| formula | space group | method | result |
|---|---|---|---|
| ZnGe2VO6 | P21/c | r²SCAN | Neel temperature 46 K; mean field temperature 230 K; Curie Weiss temperature -228 K; magnon bandwidth 41 meV; fastest magnon speed 16 km/s; slowest magnon speed 4.1 km/s |
| Zn3Ga4Al2 | P3m1 | r²SCAN | interband ε2 (0.5 eV) 255; interband ε2 (0.75 eV) 162; interband ε2 (1 eV) 93; interband ε2 (1.25 eV) 52; interband ε2 (1.5 eV) 33; interband ε2 (2 eV) 15 |
| NpSr5N5 | C2 | r²SCAN | electrons outside the atoms per formula unit 0.39 |
| Sn2In8Zn | C2/m | r²SCAN | interband ε2 (3 eV) 5.5; interband ε2 (5 eV) 1.2 |
| Np2CrTl3Te6 | C2/m | r²SCAN+rVV10 | magnetisation 0.32 T; spin polarisation at Fermi level 96 % |
| In3Mg13 | Amm2 | r²SCAN | bulk modulus 42 GPa |
| Hf2NpNa3N6 | C2/m | r²SCAN | electrons per atom (filled shells, N 2p) 4.0; band centre from the valence band top (filled shells, N 2p) -2.24 eV |
| Ti6FeRu | I4/mmm | r²SCAN | shear modulus 67.0 GPa; Young's modulus 173 GPa; Poisson ratio 0.29; density 5.97 g/cm³; hydrostatic bulk modulus 138 GPa; universal anisotropy index 0.30 |
| Zn3PdY3Ge2 | P-62m | r²SCAN | unscreened plasma energy of free electrons 2.77 eV; least unscreened plasma energy over polarisations 2.44 eV; lowest plasmon 14.32 eV; sunlight absorbed by an opaque piece 50 %; daylight through a 10 nm film 25 %; width of hyperbolic range 0.03 eV |
| CsBiVCl6 | P312 | r²SCAN+U+rVV10 | mean Bader charge (Cs) 0.90 e; mean Bader charge (Bi) 1.76 e; mean Bader charge (V) 1.45 e; mean Bader charge (Cl) -0.69 e |
| NpBPO | Pmc21 | r²SCAN | sizes of spin moments (with spin-orbit coupling, Np) 3.21 μB |
| Bi5O7I | C2/m | r²SCAN+rVV10 | hole density of states mass 6.7 m_e; effective density of valence states at 300 K 4.4e+20 per cm³; distance to the next valence band 0.05 eV |
| Rb5AsS4F2 | Amm2 | r²SCAN+rVV10 | hole mass (along b) 3.3 m_e; hole mass (along c) 9.5 m_e |
| La2Zn2In | Cmmm | r²SCAN | interband ε2 (3 eV) 8.6; interband ε2 (5 eV) 7.4 |
| TaOF3 | P42/mnm | r²SCAN+rVV10 shifted to the HSE06 gap | refractive index at long wavelengths 1.75; electronic permittivity 3.08; refractive index at 589 nm 1.78; birefringence at long wavelengths 0.318; birefringence at 589 nm 0.355; Abbe number 37 |
| NbTl2RbBr8 | P2/m | r²SCAN+rVV10 | calculated least direct gap 0.78 eV; calculated band gap with spin-orbit coupling 0.73 eV |
| Zn4Co5 | I4/mmm | r²SCAN | density 8.53 g/cm³ |
| MnK2RbS4 | I-42m | HSE06 | calculated band gap 1.94 eV |
| Np2BrF6 | C2/m | r²SCAN | nearest neighbours (Np–F) 2.25 Å; nearest neighbours (Np–Br) 2.85 Å |
| HgBiOS | C2 | HSE06 | calculated band gap 2.48 eV |
| GaTaPt2 | P4/mmm | r²SCAN | nearest neighbours (Pt–Ga) 2.70 Å; nearest neighbours (Pt–Ta) 2.83 Å |
| Fe6YbGe6 | P6/mmm | r²SCAN | elastic constant (C11) 237 GPa; elastic constant (C12) 68.7 GPa; elastic constant (C13) 54.6 GPa; elastic constant (C33) 322 GPa; elastic constant (C44) 67.8 GPa |
| BeRbF3 | P212121 | r²SCAN | distance to the next valence band 0.00 eV |
| Mg2TeSe | Cm | r²SCAN+rVV10 shifted to the HSE06 gap | refractive index at long wavelengths 2.20; electronic permittivity 4.84; refractive index at 589 nm 2.31; birefringence at long wavelengths 0.009; birefringence at 589 nm 0.012; Abbe number 14 |
| PtCu5Zn6 | Cmmm | r²SCAN | interband ε2 (0.5 eV) 127; interband ε2 (0.75 eV) 44; interband ε2 (1 eV) 18; interband ε2 (1.25 eV) 8.8; interband ε2 (1.5 eV) 5.1; interband ε2 (2 eV) 2.8 |
| GaTi5Ge3 | P63/mcm | r²SCAN | electrons per atom (filled shells, Ga 4s) 1.1; band centre from the Fermi level (filled shells, Ga 4s) -6.88 eV; electrons per atom (filled shells, Ga 4p) 2.3; band centre from the Fermi level (filled shells, Ga 4p) -3.51 eV |
| Sn3Au6Ca2 | P-62m | r²SCAN | formation energy -0.42 eV per atom |
| Ra2Fe2O5 | P4/mmm | r²SCAN+U | electron effective mass 0.82 electron masses |
| Au2Rh2Ca7 | Imm2 | r²SCAN | calculated band gap 0.00 eV |
| Rb3HCl2 | P-3m1 | r²SCAN+rVV10 | electron density of states mass 0.48 m_e; effective density of conduction states at 300 K 8.4e+18 per cm³; distance to the next conduction band 1.20 eV; hole mass 8.4 m_e; hole density of states mass 13 m_e; effective density of valence states at 300 K 1.2e+21 per cm³ |
| VTiC2 | R-3m | r²SCAN | interband ε2 (3 eV) 20; interband ε2 (5 eV) 13 |
| Y4Sb3Se | Cmmm | r²SCAN+rVV10 | absorption of a small sphere in water (400 to 700 nm) 12 μm²/μm³; absorption of a small sphere in water (700 to 1350 nm) 6.8 μm²/μm³ |